First-principles data

* C23H15NO (P-1): HSE06 theoretical E_g^dir 2.03 eV, theoretical band gap including spin-orbit coupling 1.94 eV
* AcSbF₈ (P2₁/m), antimony-121 Mössbauer spectra: r2SCAN Sb isomer shift relative to InSb 10.07 mm/s, e²qQ for Sb 2.60 mm/s, electric field gradient (EFG) V_zz at antimony nuclei -5.92 ×10²¹ V/m², EFG asymmetry (Sb) 0.23
* CsBa2PuO6 (P21/c): r2SCAN local magnetic moment on Pu 1.17 Bohr magnetons
* Sm₅O₁₀Se₂Cl₃ (C2/m): r2SCAN average electron effective mass 1.80 m_e
* FeGeAsO (P4/nmm): r2SCAN + SOC magnetocrystalline anisotropy energy per unit volume -2.70 MJ/m³, magnetocrystalline energy -1.3 meV per magnetic atom
* C₁₄H₁₂BrNO (P1̄): r2SCAN+rVV10 m_e* at 2° from a 2.1 m_e, m_e* (3° from [011̄]) 6.7 m_e, electron effective mass at 22° from the normal to the ac plane 47 m_e
* KYCu2O4 (P4/mmm): r2SCAN+U net magnetic moment μ 0.0 Bohr magnetons per atom
* SnY₄S₂ (Cmcm): r2SCAN+rVV10 second-order elastic constant C44 33.3 GPa, second-order elastic constant C55 47.5 GPa, second-order elastic constant C66 69.8 GPa
* InAuZr₂ (I4/mmm): r2SCAN CIE L* 71, a* value 2, CIELAB b* (+ yellow, − blue) -2, C* value in CIELAB color space 3
* AgSrO₂ (P4/mmm): r2SCAN modulus of rigidity 53.1 GPa, modulus of elasticity 136 GPa, Poisson ratio (ν) 0.28, mass per unit volume 6.37 g/cm³, bulk modulus of elasticity 96.0 GPa, universal anisotropy 2.0
* AgCu₄Tb (F4̄3m): r2SCAN unscreened plasma frequency 3.37 eV, Fermi velocity v_F (rms) 3.48 ×10⁵ m/s, electrical resistivity times electron MFP 18.2 ×10⁻¹⁶ Ω m²
* Na2CaHgF8 (P2/m): r2SCAN shortest Hg–F distance 2.08 Å, shortest Ca–F distance 2.28 Å, shortest Na–F distance 2.30 Å
* strontium hydroxide iodide (Sr(OH)I) (C2/m): r2SCAN shifted to the HSE06 gap refractive index n (λ → ∞) 1.80, electronic contribution to the dielectric constant 3.25, refractive index at a wavelength of 589 nm 1.84, long-wavelength birefringence 0.022, birefringence value (Δn) at λ = 589 nm 0.024, constringence 29
* Zn₄Au₃ (Immm): r2SCAN atomic volume 16 A^3/atom
* Bi₂TeSI₂ (Pm): r2SCAN+rVV10 atomic volume 37 A^3/atom
* MoTm₂O₆ (C2/c): r2SCAN electron density-of-states effective mass 8.5 m_e, conduction-band effective DOS at room temperature 6.3e+20 cm⁻³, gap to the next-higher conduction band 0.00 eV, hole eff. mass 2.2 m_e, DOS effective mass m*_DOS (holes) 5.8 m_e, effective density of states in the valence band at room temperature 3.5e+20 cm⁻³